* methylated amorphous SiO2 (a model of SiOCH), with 2.8 Si-CH3 and 1.4 OH per nm², reaction O-H* + AlHMe2 → O-AlHMe* + CH4 (AlHMe2 = hydridodimethylaluminium) at a full inhibitor layer of (dimethylamino)trimethylsilane (bound by SiMe3(NMe2) + H* → SiC3H9* + C2H7N; 0.7 per nm²), 1.45 nm² cell: r²SCAN+rVV10 (remark: not checked against measurements; one patch of a glass that a learned potential made; the slab may have a lower form) ETS − E(separated reactants) 0.55 eV, surface reaction barrier starting from the adsorbed state 1.44 eV, shift of the transition-state energy by the inhibitor, inhibited less uninhibited surface, each at its best site 1.16 eV, E(adsorbed products) − E(separated reactants) -1.58 eV, reaction energy from the separated reactants to the separated products -1.24 eV
* clean Ru(0001), reaction Ru(acac)2(CO)2 → Ru(acac)2(CO)* + CO* (Ru(acac)2(CO)2 = bis(acetylacetonato)dicarbonylruthenium) at a full inhibitor layer of butanethiol (bound by BuSH → C4H9S* + ½ H2; 5.7 per nm²), 1.57 nm² cell: r²SCAN+rVV10 (remark: not checked against measurements; a surface atom is drawn up, over an unknown barrier; from a constrained structure, not a true saddle) ETS − E(separated reactants) 5.18 eV, surface reaction barrier starting from the adsorbed state 5.79 eV, shift of the transition-state energy by the inhibitor, inhibited less uninhibited surface, each at its best site 8.99 eV